Ag3GaIn2O6 in C2/m, no. 12 was studied in PBEsol, where its shear modulus (Hill average) equals 37.12 GPa, its Young's modulus (Hill average) equals 101.9 GPa, its highest zone-centre vibration of the computed cell equals 618.5 cm⁻¹, its energy of mixing from AgInO2 and AgGaO2 in the R-3m structure equals 11.91 meV/atom, its Poisson's ratio (Hill average) equals 0.372 and its longitudinal speed of sound in a polycrystal equals 5.005 km/s. AsSeSn2 in R-3m, no. 166 (fixed Sn2AsTe cell) was studied in r2SCAN, where its lowest optical phonon at the zone centre (negative if imaginary) equals -78.30 cm⁻¹. AsHf2 in I4/mmm, no. 139 was studied in rMS-RPBEl, where its volume equals 19 Å³/atom. ordered CoSbTe0.25Se0.75 in R3, no. 146 was studied in PBEsol, where its energy of formation equals -0.3 eV/atom.